Task: estimate the r2SCAN+rVV10 result for a surface W atom (bonded to 10 W, and to O and C of the adsorbate; 0.1 Å above the adsorbate-free surface's top heavy atom; one of 3 alike) beside reacted tricarbonyl(1,3-cyclohexadiene)ruthenium (split into C8H8O2Ru (on W) and CO (on W)) on clean W(110) surface (coverage 0.88 × 10¹⁴ cm⁻²) (remark: other products may be lower).
Answer: shortest bond length W-W 2.71 Å, longest bond length W-W 3.21 Å, bond length W-O (to the adsorbate) 2.05 Å and bond length W-C (to the adsorbate) 2.32 Å